First-principles data

Compound & Symmetry & System & Functional & Remark & Result \\
\hline
YPd & Cmcm & +1.2% uniaxial strain along [010] & DFT-HSE06 & - & calculated band gap Eg 0.00 eV \\
cubic MgPt6Pd & No. 225 & - & SG4 & - & G_VRH 82.83 GPa; Hill-averaged Young's modulus 223.5 GPa; C11 322.1 GPa; C12 209.9 GPa; C44 107.6 GPa; ν_VRH 0.349 \\
Al3AsSb2 & P-4m2 & - & DFT-HSE06 & - & electron band mass 0.20 m_e \\
MgYSn2 & I4/mmm & - & DFT-HSE06 & - & frequency of the lowest Γ-point optical mode (negative values denote imaginary frequencies) 87.27 cm-1 \\
trigonal Be3Cu5S6Se2 & No. 156 & - & DFT-r2SCAN & - & density ρ 4.286 g/cm³; mean NN distance 2.191 angstrom; lattice parameter along the a axis 3.571 angstrom; c-axis lattice parameter 24.39 angstrom; average Cu-site bond length (4 nearest neighbors) 2.256 angstrom \\
rhombohedral Ga4AlN4Sb & No. 160 & - & DFT (LDA) & doubtful: it includes the strain energy of another functional's geometry & E_f -0.67 eV atom⁻¹ \\
monoclinic Cu2In2TeS3 & No. 5 & - & DFT (LDA) & - & volume per atom 22.0 A^3/atom \\
MgZn5S2Te4 & P3m1 & - & MACE-MPA-0 (machine-learned potential) & without LO-TO splitting & maximum zone-center phonon frequency (no LO-TO splitting) 280 cm-1 \\
tetragonal Ti2NbWN2 & No. 99 & - & PET-MAD-S 1.6 (machine-learned potential) & - & G_VRH 82.02 GPa; Hill-averaged Young's modulus 216.1 GPa; C11 323.0 GPa; C12 195.4 GPa; C13 156.7 GPa; C33 199.1 GPa \\
cubic MgTiF6 & No. 225 & - & GW (G0W0@r²SCAN) & - & calculated Eg (direct) 8.998 eV \\
Mo2W5 & R-3m & - & DFT-PBEsol & - & frequency of the lowest Γ-point optical mode (negative values denote imaginary frequencies) 136.8 cm-1; phonon-limited basal-plane resistivity at 300 K 5.877 μΩ-cm; ρph(300 K) along c 5.455 μΩ-cm; λe-ph 0.305; electronic mean free path ℓ at 300 K 15.30 nm \\
PbMg3SeTe3 & Pmm2 & - & AM05 & - & calculated Eg (direct) 1.928 eV \\
monoclinic V2MoTe6 & No. 12 & - & r²SCAN+D3(BJ) & without LO-TO splitting & maximum zone-center phonon frequency (no LO-TO splitting) 323 cm-1 \\
tetragonal Mg2AgInSe4 & No. 121 & under 1 GPa pressure & DFT-r2SCAN & - & frequency of the lowest Γ-point optical mode (negative values denote imaginary frequencies) 43.91 cm-1; ε∞ (isotropic average) 5.597; directionally averaged long-wavelength refractive index 2.366 \\
hexagonal LaAgCuAl3 & No. 187 & - & DFT-PBEsol & - & frequency of the lowest Γ-point optical mode (negative values denote imaginary frequencies) 109.8 cm-1; phonon-limited basal-plane resistivity at 300 K 19.11 μΩ-cm; ρph(300 K) along c 18.57 μΩ-cm; λe-ph 0.307; electronic mean free path ℓ at 300 K 10.10 nm \\
rhombohedral NaAlSe2 & No. 160 & - & PET-OMat-S (machine-learned potential) & - & G_VRH 22.40 GPa; Hill-averaged Young's modulus 57.73 GPa; C11 96.36 GPa; C12 37.44 GPa; C13 18.08 GPa; C33 77.24 GPa \\